First-principles data

We ran r²SCAN+rVV10 on V_O at the 180° (010) DW in polar o-phase ZrO<sub>2</sub> (Pca2_1) (with the tetragonal pattern kept and the polar layers in register, charge 0, defect at (0.25, 0.75, 0.25) of the non-polar parent's cell, 3-fold O site, one defect per 54 Å² of wall, wall moving with oxygen staying in its cation tetrahedron) (remark: not checked against measurements) and found that its E<sub>a</sub> for the wall step through the defect, easier direction is 0.012 eV, its activation energy for the domain wall to step through the defect (harder direction) is 0.131 eV, its ΔE<sub>barrier</sub> for the DW to pass the defect, overall, easier direction is 0.276 eV, its largest overall uphill energy for the domain wall to get past the defect, harder of the two directions is 0.276 eV and its E<sub>b</sub> of the pristine domain wall (same wall area) is 0.096 eV.
We ran PBEsol on r²SCAN+rVV10 geometries on Nb in place of Ta at the 180° domain wall on (11-20) in R3c LiTaO3 (the Y wall, charge 0, defect at (0.5, 0.5, 0.5) of the non-polar parent's rhombohedral cell, one defect per 81 Å² of wall) (remark: not checked against measurements) and found that its E<sub>a</sub> for the wall step through the defect, easier direction is 0.124 eV, its activation energy for the domain wall to step through the defect (harder direction) is 0.124 eV, its ΔE<sub>barrier</sub> for the DW to pass the defect, overall, easier direction is 0.149 eV, its largest overall uphill energy for the domain wall to get past the defect, harder of the two directions is 0.150 eV and its E<sub>b</sub> of the pristine domain wall (same wall area) is 0.105 eV.
When Y dopant on the Hf site at the 180° (010) domain wall in orthorhombic Pca2_1 HfO<sub>2</sub> (with the tetragonal pattern reversed and the polar layers in register, which is locally Pbca, at +1% biaxial strain across the polar axis, charge -1, defect at (0, 0, 0) of the non-polar parent's cell, one defect per 53 Å² of wall, wall moving with oxygen crossing the cation plane) is calculated with LDA on r²SCAN+rVV10 geometries (remark: not checked against measurements; uncorrected for its images' field, which can attract the wall), the E<sub>a</sub> for the wall step through the defect, easier direction is 0.908 eV, the activation energy for the domain wall to step through the defect (harder direction) is 0.944 eV, the ΔE<sub>barrier</sub> for the DW to pass the defect, overall, easier direction is 0.920 eV and the largest overall uphill energy for the domain wall to get past the defect, harder of the two directions is 0.961 eV.
When wurtzite GaN with La replacing Ga at the 180° domain wall on (10-10) (the zigzag inversion boundary IDB*, charge 0, one defect per 99 Å² of wall, wall moving held flat) is calculated with HSE06 on r²SCAN+rVV10 geometries (remark: not checked against measurements), the E<sub>a</sub> for the wall step through the defect, easier direction is 3.488 eV, the activation energy for the domain wall to step through the defect (harder direction) is 3.761 eV, the ΔE<sub>barrier</sub> for the DW to pass the defect, overall, easier direction is 3.630 eV, the largest overall uphill energy for the domain wall to get past the defect, harder of the two directions is 3.761 eV and the E<sub>b</sub> of the pristine domain wall (same wall area) is 3.425 eV.
We ran r²SCAN on r²SCAN+rVV10 geometries on Hf in place of Zr at the 180° domain wall on (100) in polar orthorhombic (Pca21) ZrO2 (with the tetragonal pattern reversed and the polar layers in register, charge 0, defect at (0, 0, 0) of the non-polar parent's cell, one defect per 51 Å² of wall, wall moving with oxygen crossing the cation plane) (remark: not checked against measurements) and found that its E<sub>a</sub> for the wall step through the defect, easier direction is 0.087 eV, its activation energy for the domain wall to step through the defect (harder direction) is 0.110 eV, its ΔE<sub>barrier</sub> for the DW to pass the defect, overall, easier direction is 0.120 eV, its largest overall uphill energy for the domain wall to get past the defect, harder of the two directions is 0.125 eV and its E<sub>b</sub> of the pristine domain wall (same wall area) is 0.071 eV.
We ran LDA on r²SCAN+rVV10 geometries on Sc in place of Al paired with a vacancy of N at the 180° domain wall on (11-20) in wurtzite AlN (the armchair inversion boundary, charge +1, defect at (0.333, 0.667, 0) and (0.333, 0.667, -0.5) of the non-polar parent's cell, one defect per 107 Å² of wall, wall moving held flat) (remark: not checked against measurements; uncorrected for its images' field, which can attract the wall) and found that its E<sub>a</sub> for the wall step through the defect, easier direction is 1.549 eV, its activation energy for the domain wall to step through the defect (harder direction) is 1.557 eV, its ΔE<sub>barrier</sub> for the DW to pass the defect, overall, easier direction is 2.166 eV and its largest overall uphill energy for the domain wall to get past the defect, harder of the two directions is 2.385 eV.
We ran HSE06 on r²SCAN+rVV10 geometries on Y dopant on the Zr site at the 180° (100) domain wall in orthorhombic Pca2_1 ZrO<sub>2</sub> (with the tetragonal pattern kept and the polar layers in register, charge -1, defect at (0, 0, 0) of the non-polar parent's cell, one defect per 51 Å² of wall, wall moving with oxygen staying in its cation tetrahedron) (remark: not checked against measurements; the fixed cell favours places midway through a step; depends on the cell's width; uncorrected for its images' field, which can attract the wall) and found that its E<sub>a</sub> for the wall step through the defect, easier direction is 0.024 eV, its activation energy for the domain wall to step through the defect (harder direction) is 0.029 eV, its ΔE<sub>barrier</sub> for the DW to pass the defect, overall, easier direction is 0.273 eV and its largest overall uphill energy for the domain wall to get past the defect, harder of the two directions is 0.276 eV.
We ran r²SCAN+rVV10 on La dopant on the Hf site at the 180° (010) domain wall in orthorhombic Pca2_1 HfO<sub>2</sub> (with the tetragonal pattern kept and the polar layers in register, charge -1, defect at (0, 0, 0) of the non-polar parent's cell, one defect per 106 Å² of wall, wall moving with oxygen staying in its cation tetrahedron) (remark: not checked against measurements; uncorrected for its images' field, which can attract the wall) and found that its E<sub>a</sub> for the wall step through the defect, easier direction is 0.178 eV, its activation energy for the domain wall to step through the defect (harder direction) is 0.651 eV, its ΔE<sub>barrier</sub> for the DW to pass the defect, overall, easier direction is 0.775 eV and its largest overall uphill energy for the domain wall to get past the defect, harder of the two directions is 0.972 eV.
When polar orthorhombic Pca2₁ ZrO<sub>2</sub> with a proton bound to O at the 180° domain wall on (010) (with the tetragonal pattern kept and the polar layers in register, charge +1, defect at (0.25, 0.25, 0.25) of the non-polar parent's cell, 4-fold O site, one defect per 54 Å² of wall, wall moving with oxygen staying in its cation tetrahedron) is calculated with HSE06 on r²SCAN+rVV10 geometries (remark: not checked against measurements; the proton changes its anion as the wall passes; a lower form on the path isn't counted; a well on the path isn't counted; uncorrected for its images' field, which can attract the wall; the defect changes its form as the wall passes), the E<sub>a</sub> for the wall step through the defect, easier direction is 0.686 eV and the activation energy for the domain wall to step through the defect (harder direction) is 0.687 eV.
We ran HSE06 on r²SCAN+rVV10 geometries on Si in place of Hf at the 180° domain wall on (010) in polar orthorhombic (Pca21) HfO2 (with the tetragonal pattern reversed and the polar layers in register, which is locally Pbca, at +1% biaxial strain across the polar axis, charge 0, defect at (0, 0, 0) of the non-polar parent's cell, one defect per 53 Å² of wall, wall moving with oxygen crossing the cation plane) (remark: not checked against measurements; a lower path may be missing) and found that its E<sub>a</sub> for the wall step through the defect, easier direction is 0.848 eV, its activation energy for the domain wall to step through the defect (harder direction) is 1.176 eV, its ΔE<sub>barrier</sub> for the DW to pass the defect, overall, easier direction is 1.638 eV and its largest overall uphill energy for the domain wall to get past the defect, harder of the two directions is 1.639 eV.
We ran r²SCAN on r²SCAN+rVV10 geometries on H dopant on the O site at the 180° (010) domain wall in orthorhombic Pca2_1 Hf<sub>0.5</sub>Zr<sub>0.5</sub>O<sub>2</sub> (with the tetragonal pattern reversed and the polar layers in register, which is locally Pbca, cations ordered in planes that alternate along c, charge +1, defect at (0.25, 0.25, 0.25) of the non-polar parent's cell, 4-fold O site, one defect per 53 Å² of wall, wall moving with oxygen crossing the cation plane) (remark: not checked against measurements; uncorrected for its images' field, which can attract the wall) and found that its E<sub>a</sub> for the wall step through the defect, easier direction is 0.942 eV, its activation energy for the domain wall to step through the defect (harder direction) is 0.968 eV, its ΔE<sub>barrier</sub> for the DW to pass the defect, overall, easier direction is 0.991 eV and its largest overall uphill energy for the domain wall to get past the defect, harder of the two directions is 0.997 eV.
When N in place of O at the 180° domain wall on (100) in tetragonal PbTiO3 (with a and b clamped to SrTiO3, charge -1, defect at (0, 0.5, 0.5) of the non-polar parent's cell, one defect per 65 Å² of wall, wall moving held flat) is calculated with LDA on r²SCAN+rVV10 geometries (remark: not checked against measurements; uncorrected for its images' field, which can attract the wall; may not be converged with the cell's length), the E<sub>a</sub> for the wall step through the defect, easier direction is 0.314 eV, the activation energy for the domain wall to step through the defect (harder direction) is 0.352 eV, the ΔE<sub>barrier</sub> for the DW to pass the defect, overall, easier direction is 0.408 eV and the largest overall uphill energy for the domain wall to get past the defect, harder of the two directions is 0.409 eV.
When Sc in place of Hf at the 180° domain wall on (010) in polar orthorhombic (Pca21) Hf0.5Zr0.5O2 (with the tetragonal pattern kept and the polar layers in register, cations ordered in planes that alternate along c, charge -1, defect at (0, 0, 0) of the non-polar parent's cell, one defect per 53 Å² of wall, wall moving with oxygen staying in its cation tetrahedron) is calculated with r²SCAN on r²SCAN+rVV10 geometries (remark: not checked against measurements; uncorrected for its images' field, which can attract the wall), the E<sub>a</sub> for the wall step through the defect, easier direction is 0.080 eV, the activation energy for the domain wall to step through the defect (harder direction) is 0.196 eV, the ΔE<sub>barrier</sub> for the DW to pass the defect, overall, easier direction is 0.311 eV and the largest overall uphill energy for the domain wall to get past the defect, harder of the two directions is 0.311 eV.
We ran HSE06 on r²SCAN+rVV10 geometries on Sr in place of Pb at the 180° domain wall on (100) in tetragonal PbTiO3 (with a and b clamped to SrTiO3, charge 0, defect at (0, 0, 0) of the non-polar parent's cell, one defect per 65 Å² of wall, wall moving held flat) (remark: not checked against measurements; may not be converged with the cell's length) and found that its E<sub>a</sub> for the wall step through the defect, easier direction is 0.330 eV, its activation energy for the domain wall to step through the defect (harder direction) is 0.457 eV, its ΔE<sub>barrier</sub> for the DW to pass the defect, overall, easier direction is 0.536 eV, its largest overall uphill energy for the domain wall to get past the defect, harder of the two directions is 0.541 eV and its E<sub>b</sub> of the pristine domain wall (same wall area) is 0.402 eV.
We ran HSE06 on r²SCAN+rVV10 geometries on a vacancy of O at the 180° domain wall on (100) in polar orthorhombic (Pca21) HfO2 (with the tetragonal pattern kept and the polar layers in register, charge 0, defect at (0.25, 0.75, 0.25) of the non-polar parent's cell, 3-fold O site, one defect per 51 Å² of wall, wall moving with oxygen staying in its cation tetrahedron) (remark: not checked against measurements; the fixed cell favours places midway through a step; depends on the cell's width) and found that its E<sub>a</sub> for the wall step through the defect, easier direction is 0.130 eV, its activation energy for the domain wall to step through the defect (harder direction) is 0.135 eV, its ΔE<sub>barrier</sub> for the DW to pass the defect, overall, easier direction is 0.435 eV and its largest overall uphill energy for the domain wall to get past the defect, harder of the two directions is 0.451 eV.
We ran PBEsol on r²SCAN+rVV10 geometries on wurtzite AlN with P replacing N at the 180° domain wall on (21-30) (an IDB* with a kink every 2½ cells, whose step moves those kinks, charge 0, one defect per 82 Å² of wall) (remark: not checked against measurements) and found that its E<sub>a</sub> for the wall step through the defect, easier direction is 0.743 eV, its activation energy for the domain wall to step through the defect (harder direction) is 0.759 eV, its ΔE<sub>barrier</sub> for the DW to pass the defect, overall, easier direction is 1.147 eV, its largest overall uphill energy for the domain wall to get past the defect, harder of the two directions is 1.186 eV and its E<sub>b</sub> of the pristine domain wall (same wall area) is 0.940 eV.